Computed values

1. K5SnAs3 [No. 14]: r²SCAN+rVV10 hole mass (along b) 1.5 m_e, hole mass (at 16° from the normal to the bc plane) 7.0 m_e, hole mass (at 16° from c) 8.8 m_e
2. CoInAs [No. 31]: r2SCAN formation energy -0.05 eV per atom
3. LaAu4Ga [No. 63]: r2SCAN resistivity times mean free path along worst axis 27.9 ×10⁻¹⁶ Ω m²
4. DyScSb [No. 129]: r²SCAN+rVV10 unscreened plasma energy of free electrons 2.97 eV, least unscreened plasma energy over polarisations 1.69 eV, lowest plasmon 14.92 eV, sunlight absorbed by an opaque piece 56 %, daylight through a 10 nm film 39 %, width of hyperbolic range 0.00 eV
5. Sr12As5N2 [No. 12]: r²SCAN+rVV10 mean Bader charge (Sr) 1.27 e, mean Bader charge (As) -2.22 e, mean Bader charge (N) -2.04 e
6. VNiGa [P-62m]: r2SCAN states at the Fermi level per eV per atom of its element (V 3d) 1.66, states at the Fermi level per eV per atom of its element (Ni 3d) 0.83, states at the Fermi level per eV per atom of its element (Ga 4s) 0.043, states at the Fermi level per eV per atom of its element (Ga 4p) 0.20
7. Zn3Ga2 [No. 166]: r2SCAN states at the Fermi level 0.22 per eV per atom
8. Sc3ZnO [No. 63]: r2SCAN elastic constant (C44) 73.1 GPa, elastic constant (C55) 70.0 GPa, elastic constant (C66) 74.5 GPa
9. La8IrGe2 [No. 12]: r2SCAN states at Fermi level with spin-orbit coupling 0.82 per eV per atom
10. TlCrGeTe3 [No. 11]: HSE06 computed band gap 0.06 eV
11. Sc2Ni3Cu [No. 194]: r2SCAN permittivity at 633 nm (ε1) -13, permittivity at 633 nm (ε2) 27
12. 6H-cadmium diiodide [No. 164]: r²SCAN+rVV10 shear modulus 9.5 GPa, Young's modulus 24.3 GPa, Poisson ratio 0.28, density 5.64 g/cm³, hydrostatic bulk modulus 17.2 GPa, universal anisotropy index 1.2 [lab value: CdI2 (CdI2 type, P-3m1): shear modulus = 8.51 GPa (298 K, Hill average from single-crystal constants, Brillouin scattering), Poisson's ratio = 0.305 (298 K, Hill average from single-crystal constants, Brillouin scattering); CdI2 (hexagonal): density = 5.64 g/cm³ (298 K); CdI2 (phase not stated): bulk modulus = 17.4 GPa]